Compound	Theory	Separation work [J m⁻²]	Wetting angle [deg]	Metal–substrate distance [Å]
Bi(0001)/Ti$_{2}$N(111)	r²SCAN+rVV10	1.28	0	2.24